compound; system; functional; remark; C_Q(⁷¹Ga) [MHz]; EFG asymmetry parameter η
InGaZnO4 with an amorphous structure; "Ga atom (bonded to 4 O; 2.73 Å from the defect) at interstitial H (charge +1; as a hydroxyl; nearest metals In at 2.5 Å, In at 2.7 Å, Ga at 2.7 Å, Ga at 2.9 Å and In at 3.1 Å)"; r2SCAN; "such values missed their lab check; a learned potential made the glass"; 9.4; 0.38